Relaxed structures from a DFT study of CNH adsorbed on Si/Ti-terminated Ti5Si3(0001)

They can include metastable forms and reference structures, such as a clean host or a free molecule. Learned potentials proposed many of the starting structures, and made any amorphous part.

A slab (CHNSi36Ti54, net moment 2.8 μB), relaxed in rev-vdW-DF2 with the first 48 atoms held:
93
Lattice="12.894 0 0 -6.447 11.1665 0 0 0 22.5" pbc="T T F"
Si 6.447 0.807 6
Si 2.525 1.458 6
Si 10.369 1.458 6
Ti 0 1.858 6
Ti 4.838 2.793 6
Ti 8.056 2.793 6
Si 0 4.529 6
Si 3.922 5.18 6
Si 8.972 5.18 6
Ti 6.447 5.58 6
Ti -1.609 6.515 6
Ti 1.609 6.515 6
Si 6.447 8.251 6
Si -2.525 8.902 6
Si 2.525 8.902 6
Ti 0 9.303 6
Ti -4.838 10.237 6
Ti 4.838 10.237 6
Ti 4.298 0 7.276
Ti 8.596 0 7.276
Ti -2.149 3.722 7.276
Ti 2.149 3.722 7.276
Ti -4.298 7.444 7.276
Ti 4.298 7.444 7.276
Ti 1.609 0.929 8.552
Ti 11.285 0.929 8.552
Ti 6.447 1.864 8.552
Si 3.922 2.264 8.552
Si 8.972 2.264 8.552
Si 0 2.915 8.552
Ti 4.838 4.651 8.552
Ti 8.056 4.651 8.552
Ti 0 5.586 8.552
Si -2.525 5.987 8.552
Si 2.525 5.987 8.552
Si 6.447 6.637 8.552
Ti -1.609 8.373 8.552
Ti 1.609 8.373 8.552
Ti 6.447 9.308 8.552
Si -3.922 9.709 8.552
Si 3.922 9.709 8.552
Si 0 10.36 8.552
Ti 4.298 0 9.829
Ti 8.596 0 9.829
Ti -2.149 3.722 9.829
Ti 2.149 3.722 9.829
Ti -4.298 7.444 9.829
Ti 4.298 7.444 9.829
Si 6.441 0.74 11.079
Si 2.573 1.485 11.125
Ti -0.005 1.831 11.07
Ti 4.898 2.828 11.146
Ti 8 2.833 11.13
Si 0.002 4.503 11.07
Si 3.862 5.213 11.083
Si 9.042 5.221 11.054
Ti -1.564 6.544 11.086
Ti 1.571 6.537 11.079
Si 6.445 8.198 11.126
Si -2.553 8.915 11.073
Si 2.553 8.917 11.087
Ti -0.004 9.256 11.089
Ti -4.864 10.25 11.073
Ti 4.864 10.258 11.072
Si 10.302 1.495 11.171
Ti 6.452 5.539 11.16
Ti 2.111 3.743 12.517
Ti -2.114 3.778 12.523
Ti 4.271 7.431 12.526
Ti -4.265 7.45 12.524
Ti -2.15 11.111 12.522
Ti 2.093 11.121 12.538
C 6.485 3.756 12.567
Ti 8.201 4.728 13.437
Ti 1.535 0.888 13.459
Ti 11.365 0.873 13.491
Ti 6.332 1.799 13.501
Si 9.154 2.16 13.502
Ti 4.749 4.612 13.477
Ti 0.016 5.559 13.461
Ti -1.642 8.399 13.466
Ti 1.624 8.373 13.464
Ti 6.432 9.346 13.487
Si 3.784 2.182 13.599
Si 6.442 6.759 13.635
Si -0.003 2.886 13.679
Si -2.443 6.039 13.695
Si 2.48 6.006 13.681
Si -3.962 9.719 13.678
Si 3.928 9.711 13.655
Si -0.014 10.283 13.714
N 6.612 3.652 14.089
H 6.394 4.559 14.656
